First-principles data

orthorhombic YAlO3 in No. 74 by DFT (PBEsol) (remark: doubtful) => shear modulus (VRH average) 103.7 GPa, Hill Young's modulus EH 265.3 GPa
Ti2NbN3 in I4/mmm by DFT (PBEsol) => volume 9.7 Å³ per atom
rhombohedral BiGaO3 in No. 161 by HSE06@PBE => calculated VBM–CBM gap 4.29 eV
Sr2MgGe2O7 in P-421m by HSE03 => calculated VBM–CBM gap 5.20 eV